Calculated properties

wurtzite gallium(III) nitride, Mn–Sc defect pair (MnGa–ScGa), charge +1, spin 3/2, about Cs symmetry, nucleus: Ga with 4 N at 1.92 to 1.97 Å, 3.24 Å from the atom with the most spin, mean of 2 alike
functional: r2SCAN on HSE06 geometries
quadrupole coupling eQVzz/h of ⁶⁹Ga: 15.4 MHz
net spin on the atom (in its Voronoi cell): 0.013 electrons